compound	system	theory	remark	result
(2×1)-reconstructed Ge(100) surface with each dimer atom capped by a single H	ordered monolayer of the alkene C14H28 (Ge-H* + R-CH=CH2 → Ge-CH2CH2R*, R = dodecyl), 3.13 molecules per nm², 1 per cell	optB88-vdW on rev-vdW-DF2 geometries	this kind of calculation missed its lab check; such changes were mostly too negative	change in work function after coating, taken as the vacuum-level step with band bending neglected -0.69 eV
Mn solute at a Σ27 [1-10](115) symmetric tilt GB in FCC Cu	one solute atom per 1.00 nm²	r2SCAN meta-GGA	only its sign was checked against measurements	change in ideal work of separation per segregant atom, Rice-Wang thermodynamic model, segregant at its most favourable site on either fracture surface (negative if embrittling) 0.03 eV; ΔW_sep (solute at its lowest-energy fracture-surface site) 0.00 J/m^2